DFT results

[transition-state theory on HSE06-D3(BJ)//r2SCAN+rVV10] hydroxylated (101) face of α-cristobalite (SiO₂) bearing 4.9 Q³ silanols per nm², etch step (*O)ZrF3 + HCl(g) → *OH + ZrClF3(g) (HCl breaking the last Zr-O back bond; once the site has reacted with 2 HF; Zr in place of the reacting Si atom; the site also has a dative bond to *OH), A_cell = 1.63 nm² (remark: r2SCAN+rVV10 missed its lab check on barriers; the products lie above the transition state): log10 of the elementary-step rate per free surface site in s⁻¹ from the gas at p = 1 Torr and T = 25 °C = -1.9, log10 of the elementary-step rate per free surface site in s⁻¹ from the gas at p = 1 Torr and T = 250 °C = -0.2, log10 of the elementary-step rate per free surface site in s⁻¹ from the gas at p = 1 Torr and T = 600 °C = 0.7, log base 10 of the per-second reaction rate constant of the adsorbed species at 25 °C = 4.3, log base 10 of the per-second reaction rate constant of the adsorbed species at 250 °C = 7.6
[transition-state theory on HSE06-D3(BJ)//r2SCAN+rVV10] H/Ge(111) at a coverage of one H on every top-layer Ge atom, etch step (*Ge)GeH3 + HCl(g) → *GeH + GeH3Cl(g) (HCl breaking the last Ge-Ge back bond), A_cell = 1.25 nm² (remark: r2SCAN+rVV10 missed its lab check on barriers): log10 of the elementary-step rate per free surface site in s⁻¹ from the gas at p = 1 Torr and T = 25 °C = -22.0, log10 of the elementary-step rate per free surface site in s⁻¹ from the gas at p = 1 Torr and T = 250 °C = -11.6, log10 of the elementary-step rate per free surface site in s⁻¹ from the gas at p = 1 Torr and T = 600 °C = -5.9, log base 10 of the per-second reaction rate constant of the adsorbed species at 25 °C = -16.8, log base 10 of the per-second reaction rate constant of the adsorbed species at 250 °C = -5.5